Calculated properties

HSE06 hybrid DFT gives an isolated sheet of GeBi$_2$Te$_4$ (#166) (2-layer-thick film) a valence band maximum below the vacuum level of 5.24 eV.

DFT-LDA predicts that a (010)-oriented surface of SnS (#62) (10.0 Å thick film) has a valence band maximum below the vacuum level of 5.21 eV. Measurements on SnS (Pnma) find an ionisation energy of 4.71 eV (single crystal, 300 K, XPS).

DFT (PBEsol) predicts that a (11-20)-oriented surface of MoHfN$_2$ (#187) (10.8 Å thick film) has an electronic DOS in a window of about ±0.2 eV centered on the Fermi energy of 0.596 states/eV per atom.

DFT (PBEsol) predicts that a neutral Li vacancy in ferroelectric NbLiO$_3$ (#161) (calculated in a cell of 40 atoms) has a calculated largest gap near E$_F$ of 3.239 eV and a calculated highest occupied to lowest unoccupied eigenvalue gap of 0.000 eV. As measured, undoped NbLiO3 (R3c) has an optical gap of 3.85 eV (single crystal, congruent composition, absorption edge at 322 nm).

PBE+D3(BJ) predicts that an isolated sheet of TiPBr (#59) (1L) (remark: doubtful) has an electronic DOS in a window of about ±0.2 eV centered on the Fermi energy of 0.181 states/eV per atom.

DFT (PBE) predicts that a (001)-oriented surface of CuMgAs (#129) (6.2 Å thick film) (remark: doubtful: it includes the strain energy of another functional's geometry) has a specific surface energy of 0.54 J/m².

DFT (PBE) gives Al$_2$AgCuS$_2$Se$_2$ (#1) an average electron effective mass of 0.16 m0.

DFT (PBEsol) predicts that a (001)-oriented surface of lautite (CuAsS) (10.7 Å thick film) has a work function of 4.87 eV.

vdW-DF-cx predicts that a (11-20)-oriented surface of MgS$_2$ (#166) (3.9 Å thick film) has a calculated VBM–CBM gap of 1.79 eV.

PET-MAD-S 1.6 (machine-learned potential) predicts that WMoS3O (Amm2) has a Hill shear modulus of 78.51 GPa, a Hill Young's modulus E$_H$ of 205.4 GPa, a largest normal-mode wavenumber at the simulation cell's Brillouin-zone center of 547.9 cm^-1, a Poisson's ratio ν$_H$ in the Hill approximation of 0.308, a longitudinal sound velocity v$_l$ (polycrystalline) of 6.506 km s⁻¹ and an aggregate shear-wave velocity V$_S$ of 3.425 km s⁻¹.

DFT (PBEsol) predicts that a Sn dopant on an In site (site 1 of 2) in AlGa$_2$In$_2$As$_5$ (#8) (site fraction 1/6) has a substitutional energy of 0.65 eV.

r2SCAN meta-GGA predicts that a neutral C vacancy (next to 1 Si and 3 Zr) in ZrSiC$_2$ (#156) (calculated in a cell of 32 atoms) has an average outward breathing displacement of the defect's nearest neighbours of -0.090 Å and a greatest distance moved by any host atom of 0.148 Å.

HSE06 hybrid DFT gives a (110)-oriented surface of Ba$_2$S$_3$ (#109) (4.2 Å thick film) an E$_{vac}$ − E$_{CBM}$ of 2.07 eV.

MACE-MPA-0+D3(BJ) (machine-learned potential) gives a Br dopant on a Se site (site 2 of 3) in Ga$_3$InTeSe$_3$ (#156) (site fraction 1/12) a substitutional energy of -0.26 eV.

rev-vdW-DF2 gives Sb substituting for Te (next to 3 Ta) in TaWTe4 (P-6m2) (6.25% Sb) (remark: doubtful: the average over energy may be far from the value at the Fermi level itself, and can even change the other way) an electronic DOS in a window of about ±0.4 eV centered on the Fermi energy of 0.471 states/eV per atom.

PET-OMAD-S (machine-learned potential) gives PbSiGe$_2$ (#8) a bulk modulus K of 54 GPa.